Calculated properties

## Sr2TiSnO6 [I4/m], (100) surface, 11.3 Å film
PBEsol results
remark: doubtful: it includes the strain energy of another functional's geometry
γ_surf: 1.12 J m⁻²

## LiPd₂Sb(110) slab [Fm3̄m, #225], 11.3 Å thick film
PBE+SOC results
density of states within about 0.2 eV of the Fermi energy: 0.425 states/eV per atom

## Ge2SSe [P21/m], sheet, 1 layer
LDA results
remark: doubtful
electron affinity χ: 3.57 eV

## Bi2O2Te [I4/mmm], (101) surface, 11.4 Å film
PBEsol results
electron affinity χ: 3.38 eV